Calculations on monoclinic LaGdCuTiO6 (space group P21/m, no. 11) with r²SCAN+U yield a ρ of 6.90 g cm⁻³ and an E_compound − E_competing phases of 19 meV per atom. Calculations on orthorhombic GaP2 (space group Cmc21, no. 36) with r2SCAN yield a ρ of 3.45 g cm⁻³, an E_compound − E_competing phases of 115 meV per atom and an E_coh of 3.44 eV per atom. Calculations on monoclinic Na3(CN2)(N3) (space group Cm, no. 8) with r2SCAN yield a ρ of 2.03 g cm⁻³ and an E_coh of 4.16 eV per atom. With r²SCAN+rVV10, we obtain for tetragonal Cd2GeSiAs4 (space group I-4, no. 82) a ρ of 5.34 g cm⁻³, an E_compound − E_competing phases of 0 meV per atom and an E_coh of 3.13 eV per atom. Calculations on monoclinic Cs4Hg3ZnIn2Al2Te12 (space group C2/c, no. 15) with r2SCAN yield a ρ of 5.26 g cm⁻³, an E_compound − E_competing phases of 0 meV per atom and an E_coh of 2.62 eV per atom. Calculations on Y3SbTe2 (space group P-3m1) with r²SCAN+rVV10 yield a ρ of 6.09 g cm⁻³, an E_compound − E_competing phases of 13 meV per atom, an E_coh of 4.99 eV per atom and a density of states at the Fermi level of 0.47 per eV per atom. With r2SCAN, we obtain for V2O (space group P42/mnm) a ρ of 5.82 g cm⁻³, an E_compound − E_competing phases of 167 meV per atom, an E_coh of 5.43 eV per atom and a density of states at the Fermi level of 0.27 per eV per atom. Calculations on Mo3S3Br (space group R-3) with optB86b-vdW yield a ρ of 5.67 g cm⁻³, an E_compound − E_competing phases of 24 meV per atom and a density of states at the Fermi level of 0.54 per eV per atom. Calculations on monoclinic Ti5O4N3 (space group C2/m, no. 12) with r2SCAN yield a ρ of 4.59 g cm⁻³, an E_compound − E_competing phases of 52 meV per atom, an E_coh of 6.68 eV per atom and a density of states at the Fermi level of 0.30 per eV per atom. Calculations on Li2Ni9Si3O16 (space group Cm) with r2SCAN yield a ρ of 5.43 g cm⁻³, an E_compound − E_competing phases of 30 meV per atom and an E_coh of 5.31 eV per atom. Calculations on Ga4Te3Se3 (space group P1) with r²SCAN+rVV10 yield a ρ of 5.30 g cm⁻³ and an E_coh of 3.30 eV per atom. With revTPSS, we obtain for ReB2-type manganese diboride a ρ of 5.61 g cm⁻³ and a density of states at the Fermi level of 0.30 per eV per atom. Experimentally, MnB2 (P6/mmm) has a density of 5.3 g/cm³. With r2SCAN, we obtain for orthorhombic Fe5Co6Al (space group Immm, no. 71) a ρ of 7.99 g cm⁻³, an E_compound − E_competing phases of 1 meV per atom, an E_coh of 4.88 eV per atom and a density of states at the Fermi level of 0.19 per eV per atom. Calculations on CaTiV2O8 (space group P21/m) with r2SCAN yield a ρ of 3.45 g cm⁻³, an E_compound − E_competing phases of 38 meV per atom and an E_coh of 6.14 eV per atom. With PBEsol, we obtain for Sn3Ge (space group Cc) a ρ of 5.64 g cm⁻³, an E_compound − E_competing phases of 52 meV per atom and a density of states at the Fermi level of 0.03 per eV per atom. Calculations on cinnabar-type HgSe (space group P3221) with r²SCAN+rVV10 yield a ρ of 8.83 g cm⁻³, an E_compound − E_competing phases of -157 meV per atom and an E_coh of 1.96 eV per atom. Experiment gives HgSe (F-43m) a cohesive energy of 344 kJ/mol (heats of formation). Experiment gives HgSe (sphalerite, F-43m) a density of 8.25 g/cm³.